crystal, case, method, remark, work function [eV]
L21 YPd2Sn, "(1 1 0) surface plane, 7.1-Å-thick slab", WC, -, 3.41
PtPdTe3Se, "neutral Se vacancy in a sheet, 24-atom cell", r2SCAN, doubtful, 5.48